crystal & space group & system & theory & result \\
\hline
Zr$_6$Pt$_7$Ga$_{16}$ & Fm-3m, cubic & interstitial He atom (He$_{i}$) & r2SCAN & change in total magnetic moment of the cell on adding one He atom 0.00 Bohr magnetons \\
(11-23) B$_{17}$N$_{15}$ surface & R3m, rhombohedral & - & r2SCAN & specific surface energy 1.9 J/m^2 \\
Sr$_{20}$Ag$_{33}$ & C2/m, monoclinic & - & r2SCAN+rVV10 & calculated band gap E$_g$ 0.0 eV \\
Zn$_7$Ga$_{14}$Ge$_{10}$N$_{32}$ & Pm, monoclinic & - & r2SCAN & calculated band gap E$_g$ 1.9 eV \\